Computed values

Within HSE06+D3(BJ), PtTa2Te6 (C2/m) is found to have an average DOS within approximately ±0.2 eV of the Fermi level of 0.332 states/eV per atom.

Within r2SCAN meta-GGA, Y4RuNi3 (I4/mmm) (I4/mmm order with 50% unlike pairs) is found to have an average DOS within approximately ±0.4 eV of the Fermi level of 0.593 states/eV per atom and an energy relative to the ordered P4/mmm structure of 8.109 meV atom⁻¹.

SnGe4S3Te2 (R3m) (+0.8% biaxial strain in the (0001) plane) was studied in HSE06 hybrid DFT, where its calculated lowest direct band-gap energy E_dir equals 0.893 eV.

Within WC, Ti3Pt4Bi4 (I-42m, no. 121) (+2% biaxial strain in the (100) plane) is found to have a calculated band gap of 0.24 eV.

FePd2Co2Pt4 (Cm, no. 8) was studied in EAM (force field), where its minimum optical phonon frequency ω_min at the Γ point (imaginary modes negative) equals 70.73 cm⁻¹.

Within PET-OMat-S (machine-learned potential), Ru4Ni3 (I4/mmm, no. 139) (remark: without LO-TO splitting) is found to have a highest Γ-point phonon frequency of 259 cm⁻¹.

RhAgRu6 (P2/m, no. 10) was studied in WC (remark: doubtful: it includes the strain energy of another functional's geometry), where its heat of formation equals 0.22 eV/atom.

Within r2SCAN meta-GGA, Au2CuAlTe4 (Aem2) (at 0.5 GPa) is found to have an average DOS within approximately ±0.4 eV of the Fermi level of 0.515 states/eV per atom.

Within DFT (PBEsol), BaAg2HfTeS2Se (P1, no. 1) is found to have an effective mass of electrons of 0.94 m_0.

SrMnIn3 (Pm-3m, no. 221) (-1% uniaxial strain along [001]) was studied in DFT (PBEsol), where its magnetic moment per atom equals 0.00 Bohr magnetons per atom.

SmCo3B2 (P6/mmm) (-3.6% uniaxial strain along [0001]) was studied in OFR2, where its average DOS within approximately ±0.2 eV of the Fermi level equals 1.047 states/eV per atom, its spin polarisation of the electronic states near the Fermi level equals 62.69 %, its maximum site-projected spin moment equals 5.129 μ_B, its strain-induced change in total energy equals 8.774 meV atom⁻¹ and its stress along the uniaxial loading direction (positive for tension) equals -5.728 GPa.

CsGaSe2 (C2/c, no. 15) was studied in DFT-LDA (remark: doubtful: it includes the strain energy of another functional's geometry), where its heat of formation equals -0.96 eV/atom.